Calculated properties

Formula  Space group  Theory  Largest local magnetic moment (spin contribution) [Bohr magnetons]
Co4EuKP4  No. 65  PBE+U  6.730